Relaxed structures from a DFT study of Cu substituting for Ir at the coincidence interface of IrAl(110) with O-terminated α-quartz SiO2(0001)

They can include metastable forms and reference structures, such as a clean host or a free molecule. Learned potentials proposed many of the starting structures, and made any amorphous part.

A slab (Al63CuIr62O72Si30), relaxed in r2SCAN with the first 38 atoms held:
228
Lattice="0 8.4671 0 -14.9678 0 0 0 0 37.18" pbc="T T F"
Si -12.215 1.579 15.008
Si -9.733 5.807 15.061
Si -14.733 5.739 15.227
Si -7.29 1.727 15.259
Si -2.18 1.705 15.303
Si -4.706 5.992 15.285
O -13.592 0.952 15.493
O -0.994 4.904 15.822
O -10.976 5.304 15.922
O -5.91 1.82 16.134
O -8.476 5.984 16.102
O -3.346 6.146 16.165
O -8.473 1.477 16.342
O -11.264 1.665 16.34
O -3.3 1.253 16.43
O -0.937 1.65 16.403
O -5.817 5.534 16.43
O -13.713 5.913 16.502
Al -14.182 0.908 17.114
Al -2.096 5.154 17.146
Al -4.886 0.878 17.309
Al -7.585 5.045 17.321
Al -10.785 0.637 17.728
Al -10.874 5.057 17.655
Al -1.925 0.715 17.847
Al -7.863 0.76 17.882
Al -13.788 4.834 17.921
Ir -12.205 2.905 18.034
Al -4.857 4.988 17.969
Ir -9.213 7.127 18.039
Ir -6.293 2.949 18.109
Ir -0.476 2.998 18.096
Ir -9.199 3.079 18.081
Ir -3.297 3.081 18.127
Ir -3.395 7.19 18.108
Ir -12.468 7.272 18.088
Ir -6.241 7.305 18.103
Ir -0.278 7.27 18.103
O -8.786 2.971 6.511
O -11.348 7.255 6.535
O -6.067 7.252 6.505
O -13.938 2.916 6.64
O -3.561 3.07 6.626
O -1.345 7.319 6.617
O -4.6 2.246 7.548
O -7.072 6.502 7.524
O -12.17 6.412 7.642
O -2.256 6.447 7.623
O -9.661 2.236 7.652
O -14.809 2.134 7.75
Si -8.689 3.483 8.041
Si -11.261 7.684 8.092
Si -6.126 7.715 8.052
Si -13.858 3.381 8.187
Si -3.71 3.445 8.191
Si -1.346 7.668 8.196
O -6.766 0.633 8.503
O -9.306 4.868 8.516
O -11.971 0.527 8.652
O -14.517 4.741 8.693
O -4.416 4.785 8.687
O -2.05 0.504 8.781
O -7.415 3.148 8.976
O -9.95 7.38 8.987
O -12.581 3.053 9.114
O -4.959 7.344 9.102
O -0.106 7.289 9.155
O -2.578 3.049 9.272
Si -6.92 1.758 9.641
Si -9.424 6.001 9.654
Si -12.029 1.68 9.775
Si -14.52 5.912 9.799
Si -4.467 5.962 9.782
Si -2.071 1.649 9.91
O -10.561 1.952 10.39
O -5.515 2.027 10.403
O -13.035 6.184 10.366
O -3.011 6.203 10.441
O -7.991 6.259 10.365
O -0.609 1.876 10.549
O -8.011 1.249 10.715
O -10.496 5.497 10.754
O -13.05 1.207 10.943
O -0.544 5.467 11.011
O -5.506 5.553 10.954
O -3.106 1.199 11.08
Si -9.443 1.414 11.431
Si -11.934 5.7 11.452
Si -7.001 5.727 11.532
Si -4.588 1.521 11.631
Si -2.011 5.741 11.627
Si -14.472 1.468 11.661
O -9.86 8.44 12.018
O -12.388 4.294 12.091
O -7.498 4.298 12.092
O -5.232 0.21 12.313
O -2.573 4.409 12.349
O -14.934 0.133 12.442
O -9.312 2.478 12.637
O -11.837 6.825 12.605
O -14.356 2.679 12.721
O -1.953 6.912 12.735
O -4.501 2.67 12.767
O -6.983 6.784 12.762
Si -10.816 7.915 13.216
Si -8.434 3.673 13.254
Si -13.298 3.755 13.31
Si -6.139 7.972 13.446
Si -3.543 3.761 13.459
Si -0.983 7.945 13.507
O -11.604 0.706 13.805
O -9.402 4.803 13.84
O -14.093 4.985 13.962
O -7.147 0.539 14.162
O -1.943 0.605 14.17
O -4.498 4.86 14.162
O -12.372 3.077 14.43
O -9.95 7.266 14.399
O -7.509 3.116 14.463
O -2.626 3.065 14.603
O -5.147 7.372 14.59
O -0.205 7.199 14.695
Ir -9.324 0.698 20.05
Al -13.789 2.797 19.977
Al -10.786 2.825 20.022
Ir -12.31 4.935 20.049
Al -10.814 7.049 19.96
Al -1.824 7.051 20.03
Ir -12.289 0.706 20.074
Ir -6.332 0.721 20.111
Ir -3.339 0.712 20.083
Ir -0.351 0.746 20.087
Al -7.811 2.837 20.064
Al -4.822 2.813 20.084
Al -1.851 2.846 20.114
Ir -6.334 4.949 20.094
Ir -0.329 4.94 20.075
Ir -9.327 4.951 20.081
Ir -3.324 4.968 20.134
Al -7.811 7.043 20.059
Al -13.823 7.074 20.098
Al -4.83 7.075 20.113
Al -13.796 0.724 22.128
Al -10.828 0.712 22.128
Al -7.826 0.711 22.145
Al -1.842 0.72 22.135
Al -13.819 4.944 22.121
Al -10.803 4.949 22.127
Al -4.826 0.716 22.165
Ir -12.309 2.836 22.164
Ir -9.318 2.813 22.182
Ir -6.33 2.832 22.207
Ir -3.338 2.833 22.209
Ir -0.331 2.824 22.192
Al -7.835 4.954 22.153
Al -4.835 4.953 22.16
Al -1.822 4.953 22.165
Ir -12.303 7.048 22.169
Ir -9.33 7.069 22.184
Ir -6.332 7.057 22.205
Ir -3.324 7.062 22.214
Ir -0.344 7.074 22.18
Ir -12.306 0.709 24.26
Ir -9.327 0.71 24.283
Ir -6.329 0.699 24.277
Ir -3.325 0.703 24.278
Ir -0.334 0.709 24.256
Al -13.804 2.829 24.283
Al -10.82 2.827 24.281
Al -7.818 2.829 24.297
Al -4.824 2.827 24.309
Al -1.843 2.825 24.317
Ir -12.311 4.941 24.254
Ir -9.32 4.941 24.278
Ir -6.329 4.95 24.294
Ir -3.329 4.94 24.29
Ir -0.337 4.944 24.265
Al -13.809 7.062 24.263
Al -10.828 7.065 24.295
Al -7.831 7.062 24.298
Al -4.82 7.058 24.314
Al -1.824 7.062 24.316
Ir -0.32 2.832 26.344
Al -13.815 0.727 26.384
Al -10.822 0.716 26.438
Al -7.817 0.716 26.4
Al -4.845 0.704 26.398
Al -1.787 0.725 26.416
Ir -12.293 2.818 26.359
Ir -9.314 2.832 26.38
Ir -6.335 2.839 26.361
Ir -3.381 2.794 26.392
Al -13.802 4.944 26.385
Al -4.803 4.943 26.441
Al -1.862 4.929 26.428
Al -10.828 4.955 26.373
Al -7.827 4.951 26.439
Ir -12.343 7.081 26.367
Ir -9.334 7.069 26.384
Ir -6.339 7.055 26.385
Ir -3.31 7.074 26.378
Ir -0.302 7.069 26.361
Ir -6.282 0.668 28.449
Ir -3.301 0.672 28.434
Ir -12.321 4.887 28.409
Ir -0.306 4.915 28.396
Ir -9.32 0.734 28.498
Ir -12.327 0.799 28.492
Ir -0.315 0.791 28.495
Cu -1.843 2.907 28.532
Ir -9.343 4.974 28.483
Ir -6.348 5.044 28.496
Ir -3.313 5.076 28.497
Al -13.839 2.834 28.619
Al -7.729 2.781 28.553
Al -10.804 2.896 28.564
Al -10.943 7.019 28.557
Al -4.798 7.072 28.616
Al -1.683 7.072 28.627
Al -7.841 7.151 28.571
Ir -4.891 2.925 28.824
Ir -13.816 7.115 28.81
Al -13.808 5.314 30.35
Al -10.826 0.727 30.363
Al -4.773 1.144 30.395
Al -1.774 1.294 30.374
Al -7.871 4.979 30.363
Al -3.241 3.517 30.504

A slab (Al63CuIr62O72Si30), relaxed in r2SCAN with the first 38 atoms held:
228
Lattice="0 8.4671 0 -14.9678 0 0 0 0 37.18" pbc="T T F"
Si -12.215 1.579 15.008
Si -9.733 5.807 15.061
Si -14.733 5.739 15.227
Si -7.29 1.727 15.259
Si -2.18 1.705 15.303
Si -4.706 5.992 15.285
O -13.592 0.952 15.493
O -0.994 4.904 15.822
O -10.976 5.304 15.922
O -5.91 1.82 16.134
O -8.476 5.984 16.102
O -3.346 6.146 16.165
O -8.473 1.477 16.342
O -11.264 1.665 16.34
O -3.3 1.253 16.43
O -0.937 1.65 16.403
O -5.817 5.534 16.43
O -13.713 5.913 16.502
Al -14.182 0.908 17.114
Al -2.096 5.154 17.146
Al -4.886 0.878 17.309
Al -7.585 5.045 17.321
Al -10.785 0.637 17.728
Al -10.874 5.057 17.655
Al -1.925 0.715 17.847
Al -7.863 0.76 17.882
Al -13.788 4.834 17.921
Ir -12.205 2.905 18.034
Al -4.857 4.988 17.969
Ir -9.213 7.127 18.039
Ir -6.293 2.949 18.109
Ir -0.476 2.998 18.096
Ir -9.199 3.079 18.081
Ir -3.297 3.081 18.127
Ir -3.395 7.19 18.108
Ir -12.468 7.272 18.088
Ir -6.241 7.305 18.103
Ir -0.278 7.27 18.103
O -8.785 2.972 6.513
O -11.349 7.253 6.539
O -6.067 7.251 6.507
O -13.937 2.915 6.644
O -3.561 3.07 6.629
O -1.344 7.321 6.62
O -7.072 6.502 7.526
O -4.601 2.247 7.551
O -12.171 6.411 7.646
O -2.258 6.45 7.625
O -9.66 2.237 7.654
O -14.808 2.132 7.753
Si -8.688 3.484 8.044
Si -11.262 7.684 8.096
Si -6.127 7.716 8.054
Si -13.859 3.381 8.191
Si -3.711 3.446 8.194
Si -1.346 7.669 8.199
O -6.767 0.634 8.504
O -9.305 4.869 8.518
O -11.971 0.527 8.654
O -14.519 4.74 8.696
O -4.416 4.787 8.688
O -2.049 0.506 8.785
O -7.415 3.149 8.979
O -9.952 7.38 8.991
O -12.584 3.052 9.12
O -4.96 7.345 9.105
O -0.107 7.288 9.158
O -2.578 3.05 9.274
Si -6.921 1.758 9.643
Si -9.425 6.001 9.657
Si -12.03 1.679 9.778
Si -14.521 5.911 9.803
Si -4.468 5.963 9.784
Si -2.071 1.651 9.913
O -10.562 1.951 10.394
O -5.515 2.026 10.405
O -13.036 6.183 10.369
O -3.011 6.205 10.443
O -7.992 6.259 10.368
O -0.608 1.88 10.551
O -8.012 1.248 10.716
O -10.496 5.495 10.757
O -13.051 1.202 10.946
O -0.545 5.466 11.014
O -5.507 5.552 10.956
O -3.105 1.202 11.084
Si -9.443 1.413 11.432
Si -11.935 5.699 11.454
Si -7.002 5.727 11.534
Si -4.589 1.52 11.633
Si -2.013 5.739 11.629
Si -14.473 1.466 11.663
O -9.861 8.438 12.018
O -12.39 4.293 12.092
O -7.498 4.297 12.093
O -5.231 0.207 12.313
O -2.577 4.405 12.346
O -14.939 0.13 12.439
O -9.311 2.475 12.64
O -11.838 6.823 12.607
O -14.355 2.675 12.726
O -1.956 6.906 12.742
O -4.505 2.667 12.771
O -6.983 6.783 12.765
Si -10.816 7.914 13.217
Si -8.434 3.673 13.256
Si -13.298 3.753 13.312
Si -6.139 7.972 13.447
Si -3.545 3.76 13.459
Si -0.986 7.943 13.508
O -11.605 0.706 13.804
O -9.402 4.804 13.839
O -14.094 4.984 13.962
O -7.147 0.54 14.161
O -1.944 0.605 14.17
O -4.499 4.86 14.161
O -12.371 3.078 14.432
O -9.95 7.266 14.4
O -7.509 3.117 14.465
O -2.627 3.065 14.603
O -5.147 7.373 14.592
O -0.204 7.2 14.695
Ir -9.324 0.696 20.049
Al -13.79 2.796 19.975
Al -10.786 2.823 20.021
Ir -12.309 4.933 20.047
Al -10.814 7.047 19.96
Al -1.824 7.05 20.031
Ir -12.289 0.704 20.073
Ir -6.331 0.719 20.111
Ir -3.338 0.711 20.083
Ir -0.352 0.745 20.089
Al -7.809 2.834 20.066
Al -4.823 2.811 20.084
Al -1.852 2.845 20.114
Ir -9.326 4.949 20.079
Ir -6.333 4.947 20.095
Ir -0.33 4.94 20.074
Ir -3.325 4.967 20.135
Al -7.812 7.041 20.059
Al -13.824 7.072 20.099
Al -4.83 7.073 20.113
Al -13.797 0.721 22.127
Al -10.827 0.709 22.126
Al -7.826 0.709 22.146
Al -1.843 0.718 22.138
Al -13.819 4.944 22.119
Al -10.802 4.947 22.125
Al -4.827 0.714 22.166
Ir -12.309 2.833 22.162
Ir -9.318 2.811 22.18
Ir -6.327 2.827 22.21
Ir -3.34 2.83 22.21
Ir -0.33 2.824 22.191
Al -7.835 4.949 22.154
Al -4.835 4.95 22.162
Al -1.822 4.952 22.165
Ir -12.303 7.045 22.168
Ir -9.329 7.066 22.182
Ir -6.333 7.054 22.205
Ir -3.326 7.059 22.215
Ir -0.346 7.072 22.182
Ir -12.31 4.94 24.248
Ir -12.305 0.703 24.256
Ir -9.326 0.706 24.281
Ir -6.33 0.701 24.279
Ir -3.335 0.701 24.278
Ir -0.334 0.704 24.258
Al -13.803 2.825 24.28
Al -10.823 2.823 24.275
Al -7.819 2.826 24.296
Al -4.814 2.825 24.332
Al -1.836 2.821 24.3
Ir -9.32 4.937 24.277
Ir -6.327 4.941 24.295
Ir -3.331 4.936 24.292
Ir -0.334 4.945 24.267
Al -13.813 7.06 24.267
Al -10.823 7.061 24.294
Al -7.834 7.058 24.299
Al -4.824 7.055 24.307
Al -1.827 7.059 24.324
Ir -12.294 2.814 26.349
Ir -0.326 2.832 26.342
Al -13.815 0.725 26.381
Al -10.825 0.71 26.435
Al -7.822 0.707 26.409
Al -4.857 0.727 26.422
Al -1.799 0.699 26.394
Ir -9.322 2.826 26.372
Ir -6.349 2.833 26.366
Ir -3.279 2.788 26.401
Al -13.794 4.936 26.378
Al -4.802 4.914 26.449
Al -1.856 4.946 26.424
Al -10.832 4.952 26.37
Al -7.832 4.951 26.443
Ir -12.339 7.078 26.362
Ir -9.333 7.064 26.387
Ir -6.332 7.055 26.371
Ir -3.347 7.073 26.375
Ir -0.3 7.06 26.378
Ir -3.336 0.671 28.435
Ir -0.344 0.718 28.44
Ir -12.316 4.859 28.412
Ir -0.287 4.986 28.392
Ir -9.34 0.711 28.5
Ir -6.315 0.705 28.497
Ir -12.323 0.832 28.487
Cu -4.847 2.916 28.55
Ir -9.355 4.971 28.482
Ir -6.361 4.999 28.497
Ir -3.346 5.074 28.489
Al -13.891 2.83 28.604
Al -7.788 2.772 28.552
Al -10.795 2.891 28.573
Al -10.967 7.011 28.564
Al -7.807 7.137 28.569
Al -1.785 7.062 28.602
Al -4.848 7.074 28.65
Ir -1.749 2.932 28.788
Ir -13.771 7.128 28.816
Al -10.843 0.726 30.372
Al -1.87 1.168 30.39
Al -4.855 1.261 30.372
Al -7.873 4.932 30.351
Al -13.755 5.343 30.363
Al -3.396 3.495 30.488
